First-principles data

## WS2, sheet
HSEsol results
conduction band minimum below the vacuum level: 3.84 eV